DFT results

When BiLuTe$_{3}$ [R3m] is calculated with r2SCAN+rVV10, the energy separation ΔE to the next valence band is 0.18 eV. We ran DFT-HSE06 on VCaF$_{5}$ [C2/c] and found that its largest magnitude of the magnetisation integrated over one V-centred atomic sphere is 1.51 Bohr magnetons. When C$_{18}$H$_{12}$N$_{2}$O$_{2}$Pt [P2$_{1}$/c] is calculated with r2SCAN+rVV10, the density-of-states mass of conduction electrons is 6.2 m_e, the N$_{c}$ at room temperature is 3.8e+20 cm⁻³, the gap to the next-higher conduction band is 0.00 eV, the m$_{h}$ is 4.4 m_e, the hole density-of-states effective mass is 8.4 m_e and the effective density of states at the valence band edge at room temperature is 6.1e+20 cm⁻³. When Ga$_{5}$Zn$_{2}$Ag$_{5}$ [C2/m] is calculated with DFT-r2SCAN, the K$_{0}$ is 74 GPa. We ran DFT-r2SCAN on Pd8Pt2Ag [C2/m] and found that its shortest Pd–Pd bond length is 2.75 Å, its minimum palladium–platinum bond distance d$_{min}$ is 2.75 Å and its minimum palladium–silver bond distance d$_{min}$ is 2.79 Å. When Pt$_{2}$IrMg$_{6}$ [P-3m1] is calculated with DFT-r2SCAN, the elastic stiffness C11 is 172 GPa, the elastic stiffness C12 is 72.6 GPa, the elastic stiffness C13 is 32.3 GPa, the elastic stiffness C33 is 165 GPa, the elastic stiffness C44 is 16.7 GPa and the elastic stiffness C14 is -17.0 GPa. When SnAl$_{3}$Y$_{4}$ [Pmm2] is calculated with DFT-r2SCAN, the net magnetization is 0.15 μB/atom. When Mo$_{6}$VTi$_{2}$ [C2/m] is calculated with DFT-r2SCAN, the absolute value of eQV_zz/h at the vanadium nucleus is 1.32 MHz and the V NQR frequency ν$_{NQR}$ (highest line) is 0.266 MHz. We ran DFT-r2SCAN on NbCrSi [P-62m] and found that its product of resistivity and electron mean free path along the least favourable axis is 35.2 ×10⁻¹⁶ Ω m² and its transport spin polarization P$_{t}$ is -16 %. We ran DFT-r2SCAN on Nb$_{2}$TiC$_{3}$ [C2/m] and found that its product of resistivity and electron mean free path along the least favourable axis is 11.7 ×10⁻¹⁶ Ω m². We ran DFT-r2SCAN on La$_{2}$O$_{3}$ [R-3c] and found that its shear modulus G is 41.6 GPa, its Young's modulus E is 110 GPa, its Poisson ratio is 0.33, its density is 6.14 g cm⁻³, its B is 95.7 GPa and its universal anisotropy index (5G_V/G$_{R}$ + K$_{V}$/K$_{R}$ − 6) is 0.48. In the lab, La2O3 (A-type hexagonal, P-3m1) shows a bulk modulus of 113 GPa. In the lab, La2O3 (P-3m1) shows a density of 6.51 g/cm³ (approximate). When Zn$_{3}$Mn$_{2}$Cr$_{4}$N$_{3}$ [C2/c] is calculated with DFT-r2SCAN, the volume is 11.6 Å³ per atom.